[optB86b-vdW] ordered Nb0.5Ta0.5C in P4/mmm: elastic constant C13 = 109.1 GPa, elastic constant C33 = 761.0 GPa, elastic constant C44 = 180.4 GPa
[DFT-LDA] Mg3SeTe2 in I-4m2: elastic constant C13 = 36.71 GPa, elastic constant C33 = 49.23 GPa, elastic constant C44 = 18.16 GPa, Poisson's ratio (Voigt–Reuss–Hill average) = 0.357, longitudinal acoustic velocity (polycrystalline average) = 4.025 km/s, speed of sound (shear waves, polycrystal) = 1.897 km/s